Computed values

r2SCAN+rVV10 on rescaled r2SCAN geometries gives migration of the F interstitial in Ta4N5 (space group I4/m) (via a kick-out step in which F replaces a lattice N atom) (remark: not checked against measurements; one hop wasn't confirmed by a DFT saddle, so a barrier may be higher) a migration barrier for diffusion along [001] (without zero-point energy) of 3.10 eV and a migration barrier for diffusion along [001] (with zero-point energy from r2SCAN) of 3.10 eV.
RPBE on rescaled r2SCAN geometries gives migration of the C interstitial in ZrSi2 (zirconium disilicide) (space group Cmcm) (remark: not checked against measurements; one hop wasn't confirmed by a DFT saddle, so a barrier may be higher) a migration barrier for diffusion along [001] (without zero-point energy) of 1.13 eV and a migration barrier for diffusion along [001] (with zero-point energy from r2SCAN) of 1.09 eV.